Computed values

Task: estimate the HSE06+D3(BJ) result for monoclinic C26H10F4S4 (P2_1/c).
Answer: calculated bandgap 2.70 eV